Simulation summary

a-SiO2 slab with 4.1 surface OH per nm², MoOCl4 adsorbed on a full inhibitor layer of butylphosphonic acid (bound by BuPO3H2 + OH* → PC4H10O3* + H2O; 3.4 per nm²), less one molecule per cell,, 1.45 nm² supercell, gas pressure 10 Pa by transition-state theory on optB88-vdW//r2SCAN+rVV10 (remark: not checked against measurements; one patch of a glass that a learned potential made; the slab has a lower form; with estimated vibrations) → log10 of the equilibrium fractional coverage by the intact molecule, ignoring reactions (400 °C) -1.9